DFT results

1. AlN (P63mc), cleavage through a sheet of Ge on Al sites in the (10-10) plane, wurtzite structure, 1.62 Ge per nm² or 1 per 4 primitive cells of the plane, neutral cell, cut between atomic planes 1.79 Å apart, with Al and N outermost on both sides: PBEsol on rescaled r2SCAN geometries (remark: not checked against measurements; may depend on the slab's thickness) change in the relaxed work of separation per Ge atom (its segregation energy from the crystal to the new surface, negative if it embrittles) -2.72 eV, relative change in the relaxed work of separation (from the pure crystal's) -15.0 %, relaxed work of separation (both faces together) 3.99 J/m²